Calculated properties

At the DFT (r2SCAN) level, an O atom (bonded to 4 In; 3.91 Å from the defect) at an O vacancy (charge +2; the missing O was bonded to 3 In; nearest metals In at 2.3 Å, In at 2.3 Å, In at 2.4 Å, Zn at 3.1 Å and In at 3.6 Å) in amorphous indium zinc oxide with an atomic In:Zn ratio of 2:1 (remark: not checked against measurements; a learned potential made the glass; without the cell's charged background, about 0.2 eV higher per unit of positive charge; with the core hole its sign may differ) shows an initial-state O 1s binding energy relative to the average for oxygen in the defect-free film of -0.02 eV and an initial-state ΔBE(O 1s) vs. the same atom without the defect of 0.19 eV.

According to DFT (r2SCAN), an O atom (bonded to 2 Ga and 1 Zn; 2.94 Å from the defect) at interstitial H (charge -1; as a hydroxyl; nearest metals Ga at 2.5 Å, Zn at 2.5 Å, Zn at 2.5 Å, Zn at 2.6 Å and Ga at 2.7 Å) in amorphous gallium zinc oxide with an atomic Ga:Zn ratio of 2:1 (remark: not checked against measurements; a learned potential made the glass; metals trap two of the electrons; includes a lasting rearrangement of the glass; without the cell's charged background, about 0.2 eV higher per unit of positive charge; with the core hole its sign may differ) has an initial-state O 1s binding energy relative to the average for oxygen in the defect-free film of 0.25 eV and an initial-state ΔBE(O 1s) vs. the same atom without the defect of 0.00 eV.

At the DFT (r2SCAN) level, an O atom (bonded to 3 Ga; 3.15 Å from the defect) at an O vacancy (charge 0; the missing O was bonded to 2 In and 1 Ga; nearest metals In at 1.8 Å, Ga at 1.8 Å, In at 2.5 Å, Ga at 3.6 Å and Ga at 3.6 Å) in amorphous indium gallium oxide with an atomic In:Ga ratio of 1:2 (remark: not checked against measurements; a learned potential made the glass; with the core hole its sign may differ) shows an initial-state O 1s binding energy relative to the average for oxygen in the defect-free film of 0.04 eV and an initial-state ΔBE(O 1s) vs. the same atom without the defect of 0.01 eV.

According to DFT (r2SCAN), an O atom (bonded to 1 In, 1 Ga and 1 Zn; 3.08 Å from the defect) at an O vacancy with one H 4.2 Å away (charge -1; as H on metal; the missing O was bonded to 2 In, 1 Ga and 1 Zn; the metals nearest to the vacant site are In at 1.6 Å, In at 2.0 Å, Zn at 2.2 Å, Ga at 3.3 Å and Ga at 3.4 Å) in a-InGaZnO$_{4}$ (remark: not checked against measurements; a learned potential made the glass; metals trap two of the electrons, and in HSE06 such forms are almost never as stable as charge +1; without the cell's charged background, about 0.2 eV higher per unit of positive charge; with the core hole its sign may differ) has an initial-state O 1s binding energy relative to the average for oxygen in the defect-free film of -0.62 eV and an initial-state ΔBE(O 1s) vs. the same atom without the defect of -0.13 eV.

At the DFT (r2SCAN) level, an O atom (bonded to 3 In and 1 Ga; 3.87 Å from the defect) at interstitial H (charge -1; as H on metal; nearest metals In at 1.8 Å, In at 1.8 Å, Ga at 3.0 Å, Ga at 3.1 Å and In at 3.3 Å) in amorphous In-Ga oxide (In:Ga = 2:1) (remark: not checked against measurements; a learned potential made the glass; usually not the lowest form at this charge; without the cell's charged background, about 0.2 eV higher per unit of positive charge; with the core hole its sign may differ) shows an initial-state O 1s binding energy relative to the average for oxygen in the defect-free film of -0.28 eV and an initial-state ΔBE(O 1s) vs. the same atom without the defect of 0.14 eV.

At the DFT (r2SCAN) level, an O atom (bonded to 1 Ga and 2 Zn; 2.77 Å from the defect) at an O vacancy with one H 4.0 Å away (charge -1; as H on metal; the missing O was bonded to 1 Ga and 2 Zn; the metals nearest to the vacant site are Zn at 1.4 Å, Zn at 1.7 Å, Ga at 2.1 Å, Ga at 3.1 Å and Zn at 3.2 Å) in amorphous Ga-Zn oxide (Ga:Zn = 1:2) (remark: not checked against measurements; a learned potential made the glass; metals trap two of the electrons, and in HSE06 such forms are almost never as stable as charge +1; without the cell's charged background, about 0.2 eV higher per unit of positive charge; with the core hole its sign may differ) shows an initial-state O 1s binding energy relative to the average for oxygen in the defect-free film of -0.39 eV and an initial-state ΔBE(O 1s) vs. the same atom without the defect of 0.13 eV.

According to DFT (r2SCAN), an O atom (bonded to 3 Ga; 3.43 Å from the defect) at interstitial H (charge -1; as a hydroxyl; nearest metals Ga at 2.6 Å, In at 2.7 Å, Ga at 2.8 Å, Ga at 3.1 Å and Ga at 3.2 Å) in amorphous indium gallium oxide with an atomic In:Ga ratio of 1:5 (remark: not checked against measurements; a learned potential made the glass; metals trap two of the electrons, and in HSE06 such forms are almost never as stable as charge +1; includes a lasting rearrangement of the glass; without the cell's charged background, about 0.2 eV higher per unit of positive charge; with the core hole its sign may differ) has an initial-state O 1s binding energy relative to the average for oxygen in the defect-free film of 0.36 eV and an initial-state ΔBE(O 1s) vs. the same atom without the defect of 0.08 eV.

According to DFT (r2SCAN), an O atom (bonded to 2 Ga and 1 Zn; 2.79 Å from the defect) at an O vacancy (charge 0; the missing O was bonded to 3 Ga and 1 Zn; nearest metals Ga at 1.4 Å, Ga at 1.8 Å, Zn at 2.6 Å, Ga at 2.8 Å and Ga at 3.5 Å) in amorphous gallium zinc oxide with an atomic Ga:Zn ratio of 5:1 (remark: not checked against measurements; a learned potential made the glass; includes a lasting rearrangement of the glass; with the core hole its sign may differ) has an initial-state O 1s binding energy relative to the average for oxygen in the defect-free film of -0.28 eV and an initial-state ΔBE(O 1s) vs. the same atom without the defect of -0.14 eV.